scandium oxide Sc2O3 [No. 167], (0001) facet, 9.4 Å film | PBEsol | mean nearest-neighbour (NN) spacing 2.017 Å | separation of the film's two opposite outermost atomic planes 7.021 Å | closest atom–atom distance 1.940 Å
Sc2Ge2Se5 [No. 164], 2D slab, 1 layer | rVV10 | mean nearest-neighbour (NN) spacing 2.755 Å | thickness d from the bottommost to the topmost atom 12.98 Å | a-axis length 3.971 Å
tin oxide SnO2, thin film exposing the (100) face, about 7 Å thick, with Se for the outermost O | PBE | mean nearest-neighbour (NN) spacing 2.195 Å | thickness d from the bottommost to the topmost atom 8.587 Å | minimum distance d_min from a substitution site to any atom in the rest of the slab 2.552 Å
yttrium scandium indium nitride YScInN3 [No. 156], (11-20) facet, 6.7 Å film | PBE | mean nearest-neighbour (NN) spacing 2.148 Å | separation of the film's two opposite outermost atomic planes 5.145 Å | closest atom–atom distance 2.058 Å
molybdenum phosphide MoP2 [No. 12], (100) facet, 14.9 Å film | PBE | mean nearest-neighbour (NN) spacing 2.411 Å | separation of the film's two opposite outermost atomic planes 13.09 Å | closest atom–atom distance 2.223 Å
InGaSe2 [Pm], sheet, 1 layer | PBE+D3(BJ) | mean nearest-neighbour (NN) spacing 2.535 Å | thickness d from the bottommost to the topmost atom 5.331 Å | a-axis length 3.897 Å | length of lattice vector b 6.773 Å
intermetallic YGa2, thin film exposing the (11-20) face, about 8 Å thick, with B for the outermost Ga | PBE | mean nearest-neighbour (NN) spacing 2.151 Å | thickness d from the bottommost to the topmost atom 5.607 Å | minimum distance d_min from a substitution site to any atom in the rest of the slab 2.099 Å
krutaite (CuSe2), (001) facet, 12.0 Å film | LDA | mean nearest-neighbour (NN) spacing 2.389 Å | separation of the film's two opposite outermost atomic planes 10.32 Å | closest atom–atom distance 2.348 Å